Computed values

When Ca2GeS3 in C2/c is calculated with DFT (r2SCAN), the volume is 23 Å³ per atom.
We ran DFT (r2SCAN) on ordered InZrSe$_{1.5}$S$_{1.5}$ in Pm, monoclinic (+1% biaxial strain in the (001) plane) and found that its lattice parameter along the a axis is 6.695 angstrom, its b-axis length is 6.484 angstrom, its unit-cell edge length c is 6.668 angstrom, its crystal density is 4.937 g cm⁻³, its mean nearest-neighbor separation is 2.671 angstrom and its smallest first-neighbour distance of selenium is 2.771 angstrom.
We ran rVV10 on TaPtSSe3 in P3m1 and found that its softest optical mode frequency at q = 0 (negative if unstable) is 22.63 cm^-1.
Experimentally, TiC (NaCl type, Fm-3m) has a formation enthalpy of -184.1 kJ/mol (298 K). When TiC in P-6m2, hexagonal is calculated with DFT (r2SCAN), the formation enthalpy is -0.3 eV atom⁻¹.